First-principles data

- Bi1 Cs1 Na2 [Fm-3m, no. 225], (110)-oriented surface, t_film = 5.7 Å: DFT (r2SCAN) (remark: doubtful: the cells may differ in a second way, such as a distortion that only some of them made, so their differences needn't come from the stated change) surface energy γ 0.13 J/m2
- Ge1 Ni1 V1 [P2_1/m, no. 11], (110)-oriented surface, t_film = 11.3 Å: DFT (r2SCAN) surface energy γ 2.17 J/m2
- Al6 Au2 Pd1 [Immm, no. 71], (100)-oriented surface, t_film = 6.3 Å: PET-OMat-S (machine-learned potential) surface energy γ 1.13 J/m2
- Pt2 Sc3 [P-3m1, no. 164], (10-10)-oriented surface, t_film = 7.9 Å: DFT (r2SCAN) surface energy γ 1.78 J/m2
- C49 HfGe2, (110)-oriented surface, t_film = 14.7 Å: DFT (PBEsol) surface energy γ 1.72 J/m2
- Li3 O4 Sb1 [P2/c, no. 13], (010)-oriented surface, t_film = 12.2 Å: SevenNet-l3i5 (machine-learned potential) surface energy γ 1.74 J/m2
- Fe1 Ni4 Pd1 [C2/m, no. 12], (100)-oriented surface, t_film = 3.8 Å: PET-OMat-S (machine-learned potential) surface energy γ 2.23 J/m2
- Au1 Nb1 Ti1 [P4/nmm, no. 129], (001)-oriented surface, t_film = 9.2 Å: DFT-LDA (remark: doubtful: it includes the strain energy of another functional's geometry) surface energy γ 2.08 J/m2
- Al1 Pt5 [P4/mmm, no. 123], (110)-oriented surface, t_film = 5.9 Å: DFT-LDA (remark: doubtful: it includes the strain energy of another functional's geometry) surface energy γ 2.21 J/m2
- Co1 Mo1 Ti1 V1 [F-43m, no. 216], (110)-oriented surface, t_film = 4.2 Å: hybrid DFT (HSE06) (remark: doubtful: it includes the strain energy of another functional's geometry) surface energy γ 2.65 J/m2
- U2 W1 [I4/mmm, no. 139], (100)-oriented surface, t_film = 8.5 Å: DFT (PBEsol) surface energy γ 2.51 J/m2
- VSn2 [I4/mcm], (100) surface, 10.0 Å film: BEEF-vdW (remark: doubtful: it includes the strain energy of another functional's geometry) surface energy γ 1.48 J/m2